Calculated properties

formula  space group  theory  result
tetragonal RbCoOsP2  I-4m2, no. 119  r2SCAN meta-GGA  interband contribution to ε2 at 3 eV 7.3; interband contribution to ε2 at 5 eV 4.0
tetragonal Sc2Ni2Pd  P4/mbm, no. 127  r2SCAN meta-GGA  interband contribution to ε2 at 3 eV 12; interband contribution to ε2 at 5 eV 8.4
orthorhombic RhGaGe  Ima2, no. 46  r2SCAN meta-GGA  interband contribution to ε2 at 3 eV 12; interband contribution to ε2 at 5 eV 11
trigonal Pt2TeS6  P-31m, no. 162  r2SCAN+rVV10  interband contribution to ε2 at 0.5 eV 0.43; interband contribution to ε2 at 0.75 eV 7.6; interband contribution to ε2 at 1 eV 8.6; interband contribution to ε2 at 1.25 eV 5.9; interband contribution to ε2 at 1.5 eV 7.1; interband contribution to ε2 at 2 eV 9.3
monoclinic Ca2Ga3Si  Cm, no. 8  r2SCAN meta-GGA  interband contribution to ε2 at 3 eV 18; interband contribution to ε2 at 5 eV 5.1
Zr2TiAuO  P4/mmm  r2SCAN meta-GGA  interband contribution to ε2 at 3 eV 11; interband contribution to ε2 at 5 eV 7.0
tetragonal Ti3Fe4Al  P4/mmm, no. 123  r2SCAN meta-GGA  interband contribution to ε2 at 0.5 eV 15; interband contribution to ε2 at 0.75 eV 13; interband contribution to ε2 at 1 eV 7.4; interband contribution to ε2 at 1.25 eV 15; interband contribution to ε2 at 1.5 eV 24; interband contribution to ε2 at 2 eV 29
MgCoZn2  I4/mmm  r2SCAN meta-GGA  interband contribution to ε2 at 0.5 eV 7.1; interband contribution to ε2 at 0.75 eV 15; interband contribution to ε2 at 1 eV 21; interband contribution to ε2 at 1.25 eV 32; interband contribution to ε2 at 1.5 eV 32; interband contribution to ε2 at 2 eV 28
tetragonal YSc5Ru4  P4/mmm, no. 123  r2SCAN meta-GGA  interband contribution to ε2 at 3 eV 12; interband contribution to ε2 at 5 eV 11
tetragonal CaNbIr  P4/nmm, no. 129  r2SCAN meta-GGA  interband contribution to ε2 at 0.5 eV 41; interband contribution to ε2 at 0.75 eV 18; interband contribution to ε2 at 1 eV 10; interband contribution to ε2 at 1.25 eV 7.2; interband contribution to ε2 at 1.5 eV 7.7; interband contribution to ε2 at 2 eV 13
Co3Ge2  P-6m2  r2SCAN meta-GGA  interband contribution to ε2 at 3 eV 13; interband contribution to ε2 at 5 eV 13
tetragonal MoPd5Cu4  P4/mmm, no. 123  r2SCAN meta-GGA  interband contribution to ε2 at 0.5 eV 86; interband contribution to ε2 at 0.75 eV 71; interband contribution to ε2 at 1 eV 45; interband contribution to ε2 at 1.25 eV 36; interband contribution to ε2 at 1.5 eV 24; interband contribution to ε2 at 2 eV 21
cubic NiMn2Se4  Fd-3m, no. 227  r2SCAN meta-GGA  interband contribution to ε2 at 0.5 eV 47; interband contribution to ε2 at 0.75 eV 30; interband contribution to ε2 at 1 eV 17; interband contribution to ε2 at 1.25 eV 10; interband contribution to ε2 at 1.5 eV 8.5; interband contribution to ε2 at 2 eV 8.7
NiAs-type CoSb  -  r2SCAN meta-GGA  interband contribution to ε2 at 3 eV 11; interband contribution to ε2 at 5 eV 11
Ba2RuRhSi2  P-4m2  r2SCAN+rVV10  interband contribution to ε2 at 3 eV 8.5; interband contribution to ε2 at 5 eV 4.5
La2Cu3ZnAl4  P-4m2  r2SCAN meta-GGA  interband contribution to ε2 at 3 eV 11; interband contribution to ε2 at 5 eV 9.5
orthorhombic Hf5Ru6In  Immm, no. 71  r2SCAN meta-GGA  interband contribution to ε2 at 3 eV 20; interband contribution to ε2 at 5 eV 14
Y2NiAu  Amm2  r2SCAN meta-GGA  interband contribution to ε2 at 3 eV 8.0; interband contribution to ε2 at 5 eV 5.0
monoclinic BaPt2Bi2  P21/m, no. 11  r2SCAN+rVV10  interband contribution to ε2 at 3 eV 11; interband contribution to ε2 at 5 eV 8.3
orthorhombic HfTa3Ni2  Fmm2, no. 42  r2SCAN meta-GGA  interband contribution to ε2 at 3 eV 16; interband contribution to ε2 at 5 eV 11
Sr2Pt4Al3Ge  P-4m2  r2SCAN meta-GGA  interband contribution to ε2 at 0.5 eV 87; interband contribution to ε2 at 0.75 eV 43; interband contribution to ε2 at 1 eV 32; interband contribution to ε2 at 1.25 eV 29; interband contribution to ε2 at 1.5 eV 18; interband contribution to ε2 at 2 eV 17
tetragonal Mg2MoRh3  P4/mmm, no. 123  r2SCAN meta-GGA  interband contribution to ε2 at 3 eV 14; interband contribution to ε2 at 5 eV 7.2
monoclinic Ca3Rh3Ge8  C2/m, no. 12  r2SCAN meta-GGA  interband contribution to ε2 at 0.5 eV 68; interband contribution to ε2 at 0.75 eV 52; interband contribution to ε2 at 1 eV 41; interband contribution to ε2 at 1.25 eV 31; interband contribution to ε2 at 1.5 eV 28; interband contribution to ε2 at 2 eV 22
trigonal RuRh  P-3m1, no. 164  r2SCAN meta-GGA  interband contribution to ε2 at 0.5 eV 106; interband contribution to ε2 at 0.75 eV 89; interband contribution to ε2 at 1 eV 88; interband contribution to ε2 at 1.25 eV 60; interband contribution to ε2 at 1.5 eV 53; interband contribution to ε2 at 2 eV 50
cubic Ti4Ni2C  Fd-3m, no. 227  r2SCAN meta-GGA  interband contribution to ε2 at 0.5 eV 84; interband contribution to ε2 at 0.75 eV 42; interband contribution to ε2 at 1 eV 31; interband contribution to ε2 at 1.25 eV 26; interband contribution to ε2 at 1.5 eV 21; interband contribution to ε2 at 2 eV 16
L12 LuAl3  -  r2SCAN meta-GGA  interband contribution to ε2 at 0.5 eV 4.5; interband contribution to ε2 at 0.75 eV 6.9; interband contribution to ε2 at 1 eV 12; interband contribution to ε2 at 1.25 eV 16; interband contribution to ε2 at 1.5 eV 16; interband contribution to ε2 at 2 eV 34
tetragonal Zr5Ru4Zn  P4/mmm, no. 123  r2SCAN meta-GGA  interband contribution to ε2 at 0.5 eV 62; interband contribution to ε2 at 0.75 eV 48; interband contribution to ε2 at 1 eV 36; interband contribution to ε2 at 1.25 eV 29; interband contribution to ε2 at 1.5 eV 31; interband contribution to ε2 at 2 eV 24
rhombohedral Sc3Ni7Zn2  R-3m, no. 166  r2SCAN meta-GGA  interband contribution to ε2 at 3 eV 10; interband contribution to ε2 at 5 eV 6.7
cubic Y6Ag16Al7  Fm-3m, no. 225  r2SCAN meta-GGA  interband contribution to ε2 at 3 eV 7.4; interband contribution to ε2 at 5 eV 6.2
monoclinic Y6BiP3Se2  C2/m, no. 12  r2SCAN meta-GGA  interband contribution to ε2 at 0.5 eV 5.1; interband contribution to ε2 at 0.75 eV 2.3; interband contribution to ε2 at 1 eV 2.9; interband contribution to ε2 at 1.25 eV 2.9; interband contribution to ε2 at 1.5 eV 3.8; interband contribution to ε2 at 2 eV 5.1
tetragonal HfTiCu4Al2  P4/mmm, no. 123  r2SCAN meta-GGA  interband contribution to ε2 at 0.5 eV 8.4; interband contribution to ε2 at 0.75 eV 10; interband contribution to ε2 at 1 eV 15; interband contribution to ε2 at 1.25 eV 20; interband contribution to ε2 at 1.5 eV 22; interband contribution to ε2 at 2 eV 13
tetragonal Y5Ir4Ag  P4/mmm, no. 123  r2SCAN meta-GGA  interband contribution to ε2 at 0.5 eV 95; interband contribution to ε2 at 0.75 eV 65; interband contribution to ε2 at 1 eV 51; interband contribution to ε2 at 1.25 eV 32; interband contribution to ε2 at 1.5 eV 20; interband contribution to ε2 at 2 eV 8.2